{"formula": "chlorargyrite (AgCl)", "case": "(001) surface plane, 8.2-Å-thick slab", "xc": "DFT (PBEsol)", "surface energy [J/m²]": 0.20}
{"formula": "Hf2TiVN4", "sg": "R-3m", "case": "O-for-N substitution (next to 3 Hf and 3 V), dopant: O, 25%", "xc": "HSE06 hybrid DFT", "density of states within about 0.4 eV of the Fermi level [states/eV per atom]": 0.202, "spin polarisation near the Fermi level [%]": -19.22, "net spin moment of the cell [μB]": 2.667, "largest spin moment on one atom [μB]": 2.196}
{"formula": "Hf2Zr2VN5", "sg": "R-3m", "xc": "r2SCAN meta-GGA", "remark": "not the ground state; doubtful", "lattice constant a [Å]": 3.184, "lattice constant c [Å]": 38.41}
{"formula": "ZnAlPS(11-20) surface", "sg": "R3m", "case": "17.2-Å-thick slab", "xc": "HSE06 hybrid DFT", "ionization potential [eV]": 6.33}
{"formula": "L12 Pt3Ag", "sg": "Pm-3m", "case": "Ti substituting for Ag, 1 in 8", "xc": "r2SCAN meta-GGA", "substitution energy [eV]": -4.02}
{"formula": "ilmenite-type LiNbO3", "case": "Gd-for-Nb substitution, 1 in every 8 substituted", "xc": "DFT (PBEsol)", "lattice constant a [Å]": 5.329, "lattice constant c [Å]": 14.37, "mean distance from the doped site to its 6 nearest neighbours [Å]": 2.298, "change in volume per atom [%]": 3.842}
{"formula": "Mo3Ag", "sg": "Cmmm", "xc": "LDA (VWN)", "density of states within about 0.4 eV of the Fermi level [states/eV per atom]": 0.698}
{"formula": "CsRb2Au3SbAs", "sg": "Cm", "xc": "N12", "volume [Å³ per atom]": 32.6}
{"formula": "ZrP", "sg": "R3m", "xc": "DFT-LDA", "density of states within about 0.4 eV of the Fermi level [states/eV per atom]": 0.286}
{"formula": "Y2AgGa9", "sg": "P4/mmm", "case": "neutral Ag-on-Y antisite, 24-atom cell, from the pure elements", "xc": "DFT (PBEsol)", "defect formation energy [eV]": 2.65}
{"formula": "K2WO3S", "sg": "C2/m", "case": "neutral O-site vacancy (2-fold site), 28-site supercell", "xc": "HSE06 hybrid DFT", "calculated widest gap near the Fermi level [eV]": 2.749, "calculated gap between filled and empty levels [eV]": 2.749}
{"formula": "Ga3Al5PAs7", "sg": "Pm", "xc": "DFT (PBEsol)", "shear modulus (Hill average) [GPa]": 41.62, "Young's modulus (Hill average) [GPa]": 104.9, "Poisson's ratio (Hill average)": 0.261, "Vickers hardness (empirical estimate) [GPa]": 6.284}
{"formula": "Li3PS2O2", "sg": "Fmm2", "xc": "PBEsol+D3(BJ)", "mean electron mass [electron masses]": 0.65}
{"formula": "SnGeSi5C3", "sg": "Cm", "xc": "r2SCAN meta-GGA", "density [g/cm³]": 4.027, "mean distance to the nearest neighbour [Å]": 1.944, "lattice constant a [Å]": 18.25, "lattice constant b [Å]": 3.454, "lattice constant c [Å]": 4.989, "β of the conventional cell [°]": 105.3}
{"formula": "Nb2PtSi2", "sg": "C2/m", "xc": "OFR2", "remark": "doubtful: the average over energy may be far from the value at the Fermi level itself, and can even change the other way", "density of states within about 0.4 eV of the Fermi level [states/eV per atom]": 0.405}
{"formula": "La2Pt3InGa4", "sg": "C222", "case": "Sn-for-Ga substitution (site 1 of 3), 1 in every 12 substituted", "xc": "DFT (PBEsol)", "substitution energy [eV]": 0.20}
{"formula": "ZrCoPt2", "sg": "I4/mmm", "xc": "r2SCAN meta-GGA", "volume [Å³ per atom]": 15.6}
{"formula": "V2PtSi2(100) surface", "sg": "P4/mbm", "case": "6.2-Å-thick slab", "xc": "r2SCAN meta-GGA", "mean distance to the nearest neighbour [Å]": 2.345, "distance between the film's outermost nuclei [Å]": 5.327, "shortest distance between two atoms [Å]": 2.333}
{"formula": "hexagonal Ti3Sn", "case": "Pb-for-Sn substitution, 1 in every 6 substituted", "xc": "r2SCAN+SOC", "substitution energy [eV]": 0.80}
{"formula": "MoAl5", "sg": "P6322", "case": "Ir-for-Al substitution (site 2 of 3), 1 in every 40 substituted", "xc": "HSE06 hybrid DFT", "density of states within about 0.4 eV of the Fermi level [states/eV per atom]": 0.237}
{"formula": "Sc4Pd2Ag", "case": "slab cut parallel to the (0001) plane, thickness ≈ 15 Å, indices referred to the ordered cell, Zr substituted for the outermost Sc", "xc": "HSE06 hybrid DFT", "work function [eV]": 2.72}
{"formula": "GaAl4P2As3", "sg": "Imm2", "case": "(100) surface, 5.9 Å film", "xc": "r2SCAN meta-GGA", "surface energy [J/m²]": 0.95}
{"formula": "CoCu5Al(11-20) surface", "sg": "R3m", "case": "5.1-Å-thick slab", "xc": "DFT (PBEsol)", "net moment [μB per atom]": 0.25}
{"formula": "Ni4Al(001) surface", "sg": "Imma", "case": "5.9-Å-thick slab", "xc": "r2SCAN meta-GGA", "net moment [μB per atom]": 0.38}
{"formula": "Pt2Ag5", "case": "slab cut parallel to the (100) plane, roughly 9 Å in thickness, a {310} face of the cubic parent, outermost silver substituted with gold", "xc": "r2SCAN meta-GGA", "work function [eV]": 5.15}
{"formula": "Tl2Pd3Se4", "sg": "Fmmm", "case": "(001) surface, 12.0 Å film", "xc": "DFT-LDA", "remark": "doubtful: it includes the strain energy of another functional's geometry", "surface energy [J/m²]": 0.18}
{"formula": "CuGeO3", "sg": "C2/m", "case": "two-dimensional (2D) nanosheet, 1L", "xc": "r2SCAN+D3(BJ)", "remark": "not the ground state", "net moment [μB per atom]": 0.20}
{"formula": "ordered CuAlS0.5Se1.5", "sg": "C2", "xc": "DD-RSH-CAM", "calculated widest gap near the Fermi level [eV]": 3.153, "calculated gap between filled and empty levels [eV]": 3.153}
{"formula": "Na3LiO4", "sg": "Amm2", "xc": "DFT (PBEsol)", "calculated band gap [eV]": 2.40}
{"formula": "AgAu3Al4O8", "sg": "Imm2", "xc": "DFT (PBEsol)", "remark": "doubtful", "hole mass (harmonic mean over directions) [m_e]": 0.434}
{"formula": "Ti4Nb4Ir", "sg": "I4/mmm", "xc": "r2SCAN meta-GGA", "lattice constant a [Å]": 9.761, "lattice constant c [Å]": 3.184, "density [g/cm³]": 8.267, "mean distance to the nearest neighbour [Å]": 2.743, "shortest distance between two atoms [Å]": 2.707}
{"formula": "Ni6Cu5Al(001) surface", "sg": "Immm", "case": "10.7-Å-thick slab", "xc": "r2SCAN+rVV10", "density of states within about 0.2 eV of the Fermi level [states/eV per atom]": 0.925}